Simulation summary

| Compound | System | Functional | Remark | Result |
|---|---|---|---|---|
| Pt/o-Hf0.5Zr0.5O2/Pt stack in short circuit ((001)-oriented Pca2_1 film, (111)-oriented metal) | monodomain ordered-alloy ferroelectric 8 cation layers thick, fcc Pt constrained to its in-plane lattice, abrupt interfaces, polarization with respect to Fm-3m fluorite | TASK on r²SCAN+rVV10 geometries | the same calculation in r2SCAN+rVV10 missed its lab check; the electrode is strained by up to 5.7%; an electrode reconstructed; includes any change in the interface's bonding | electron barrier with polarization pointing away from the electrode minus that with it pointing toward the electrode -0.42 eV |
| Si-Si bond oxidation by CH3CO3H with HF in aqueous solution, Si(SiH3)3-SiH3 cluster model of silicon | 3 more explicit waters, c(etchant) = 1 mol/L, etchant preassembled, oxidation in multiple steps | ωB97M-V/SMD//B3LYP-D4 | this method missed its lab check | gas-phase electronic contribution to the activation free energy at 25 °C 61.9 kJ/mol; continuum solvation term of the activation Gibbs energy ΔG‡ at 25 °C -8.3 kJ/mol; zero-point energy contribution to the Gibbs free energy of activation at 25 °C 1.4 kJ/mol; thermal enthalpy contribution to the Gibbs free energy of activation at 25 °C -0.7 kJ/mol; −TΔS contribution to ΔG‡ at 25 °C 57.1 kJ/mol |